Simulation summary

Task: estimate the HSE06 result for the (C_N + C_N) complex in beta-silicon nitride (charge -1, spin 1/2, on the N site with 3 Si at a mean 1.73 Å and the N site with 3 Si at a mean 1.73 Å, about C3h symmetry, nucleus: N with 3 Si at 1.74 Å, 3.0 Å from the atom with the most spin, mean of 2 alike) (remark: this charge is never the stable one).
Answer: smallest-magnitude principal value of the ¹⁴N hyperfine tensor 2.02 MHz, ¹⁴N A-tensor eigenvalue of intermediate magnitude 2.02 MHz, principal ¹⁴N hyperfine coupling constant of largest magnitude 6.20 MHz and core spin-polarisation contribution to the ¹⁴N Fermi contact term -1.27 MHz